formula & symmetry & method & volume [Å³/atom] \\
\hline
Rh4As4Te3S & Cm & hybrid DFT (HSE06) & 19.3 \\